Ni2Si (Pnma), Pd migration by the vacancy mechanism, on Ni's site, paired with a vacancy of Ni, axes b < a < c, rich limits set by the pure elements or spontaneous vacancies, ignoring other compounds by PBEsol on r²SCAN geometries (remark: the same calculation in r2SCAN missed its lab check; diffusion in real samples may be far faster) -> activation energy of diffusion with equilibrium vacancies (Ni-rich) 2.51 eV, activation energy of diffusion with equilibrium vacancies (Si-rich) 1.58 eV
a-In-Ga-O (cation ratio In:Ga = 1:5), O atom (bonded to 1 In and 2 Ga; 2.95 Å from the defect) at an O vacancy (charge +2; the missing O was bonded to 4 Ga; nearest metals Ga at 2.1 Å, Ga at 2.3 Å, Ga at 2.4 Å, Ga at 2.7 Å and Ga at 3.1 Å) by HSE06 on r²SCAN geometries (remark: such values missed their lab check; a learned potential made the glass; includes a lasting rearrangement of the glass) -> quadrupole coupling C_Q of ¹⁷O 7.02 MHz
a-Ga-Zn-O (cation ratio Ga:Zn = 1:2), Zn atom (bonded to 4 O; 2.93 Å from the defect) at interstitial H (charge -1; as H on metal; nearest metals Zn at 1.6 Å, Zn at 1.7 Å, Ga at 2.5 Å, Zn at 2.9 Å and Zn at 2.9 Å) by LAK on r²SCAN geometries (remark: such values missed their lab check; a learned potential made the glass; usually not the lowest form at this charge; includes a lasting rearrangement of the glass) -> quadrupole coupling C_Q of ⁶⁷Zn 14.4 MHz
H at an interstitial site near the interface of nitrided SiO₂ on 4H-SiC(112̄0), 0.2 Å into the 4H-SiC from interface 1, bonded to 1 N at charge +1, bonded to 1 Si at charge -1 by DFT-HSE06 (remark: one site in one model; this method missed its lab check; includes rebonding) -> mass-weighted displacement ΔQ between the charge states (+1/-1) 3.8 amu^½ Å